Calculated properties

1. monoclinic PdRh₄Pt₃Ag₄ [Cm, #8]: r2SCAN N(E) within ~0.4 eV of EF 1.196 states/eV per atom, RhPtAg–PdRhAg mixing energy (P2/m endmembers as reference) -3.439 meV/atom
2. YScN2 [Pmmm], neutral Y vacancy (site 1 of 2), 24-atom cell, from the pure elements: MACE-MPA-0+D3(BJ) (machine-learned potential) E_form 8.51 eV
3. tetragonal Y₃Ru₂Zn [P4/mmm, #123]: PBEsol elastic tensor component C33 132.3 GPa, elastic tensor component C44 39.00 GPa, Poisson's ratio νH in the Hill approximation 0.309, polycrystalline P-wave velocity 4.495 km/s, transverse sound velocity vt of the polycrystalline aggregate 2.365 km/s, θD from the mean sound velocity 290.1 K
4. ordered Ta₂W₀.₅Mo₀.₅, (110) thin film, ~9 Å thick, outermost W replaced by Fe: HSE06 calculated Eg 0.00 eV
5. hexagonal Au₅Cu [P-62m, #189], (10-10) surface, film thickness 8.5 Å: r2SCAN (remark: doubtful) N(E) within ~0.2 eV of EF 0.274 states/eV per atom
6. tetragonal CaNi₂Cu₄ [I4/mmm, #139], (101) surface, film thickness 11.3 Å: N12 (remark: doubtful: it includes the strain energy of another functional's geometry) γ_surf 1.60 J/m2
7. tetragonal YSc₂Sb₃ [I4/mmm, #139], (100) surface, film thickness 6.3 Å: PBEsol (remark: doubtful) N(E) within ~0.2 eV of EF 0.552 states/eV per atom
8. TiRh3 [Pm-3m], Sb substituting for Rh, 1 in 24: LDA N(E) within ~0.4 eV of EF 0.805 states/eV per atom
9. orthorhombic CdHg₂SeTe₂ [Imm2, #44], (100) surface, film thickness 6.8 Å: r2SCAN ionization potential 5.25 eV
10. orthorhombic ordered Mg₀.₂Hg₀.₈S₀.₂Te₀.₈ [Imm2, #44], (100) surface, film thickness 9.1 Å: optB86b-vdW (remark: doubtful: it includes the strain energy of another functional's geometry) γ_surf 0.31 J/m2
11. tetragonal Pt₂CuAl [P4/mmm, #123], Ga(Cu) center, 1 out of 8: r2SCAN N(E) within ~0.4 eV of EF 0.211 states/eV per atom
12. cubic ZrTaCo₄ [F-43m, #216], Hf(Zr) center, 1 out of 4: HSE06 N(E) within ~0.4 eV of EF 0.513 states/eV per atom, spin polarisation in the vicinity of the Fermi level 37.24 %, M_tot per cell 21.9 μ_B, maximum atom-resolved spin moment 1.896 μ_B
13. trigonal InSiCN [P3m1, #156]: PBEsol+D3 calculated Eg 1.52 eV
14. monoclinic ordered Sn₀.₂₅Si₀.₂₅Ge₀.₅ [Pm, #6], neutral V(Ge) center (next to 2 Si and 2 Sn), 32-atom simulation cell, with respect to the elemental phases: LDA (remark: doubtful: it includes the strain energy of another functional's geometry) E_form 2.36 eV
15. monoclinic VSnPtSe₆ [Cm, #8], two-dimensional structure, 1L: rVV10 (remark: doubtful) ionization potential 5.39 eV
16. rhombohedral PdTe [R3m, #160], (11-20) surface, film thickness 16.6 Å: PBEsol γ_surf 0.56 J/m2
17. Ti6In2N [Fm-3m], (111) surface, 9.5 Å film: HSE06 N(E) within ~0.2 eV of EF 0.613 states/eV per atom
18. orthorhombic Ge₂Si [Cmc2₁, #36], (110) surface, 11.8 Å slab, dangling bonds saturated with H: r2SCAN ionization potential 4.55 eV
19. wolframite-type MgMoO₄, Pd(Mg) center, 1 out of 4: r2SCAN M_tot per cell 2 μ_B, maximum atom-resolved spin moment 1.244 μ_B
20. monoclinic Au₅Ag₂Cu [C2/m, #12], neutral V(Au) center (next to 8 Au and 4 Cu), calculated in a cell of 32 atoms: BEEF-vdW N(E) within ~0.4 eV of EF 0.277 states/eV per atom
21. tetragonal CsAlTe₂ [I4/mcm, #140], (100) surface, film thickness 9.0 Å: HSE06 conduction band minimum below the vacuum level 2.58 eV
22. rhombohedral CeC₃O₆H₃ [R3m, #160]: OFR2 N(E) within ~0.4 eV of EF 0.251 states/eV per atom, spin polarisation in the vicinity of the Fermi level 99.84 %, maximum atom-resolved spin moment 0.923 μ_B
23. tetragonal CaZrP [P4/nmm, #129], (100) surface, film thickness 14.4 Å: r2SCAN+SOC work function Φ 3.46 eV
24. Li2NiO2 [P-3m1], (0001) surface, 14.8 Å film: LAK maximum atom-resolved spin moment 1.655 μ_B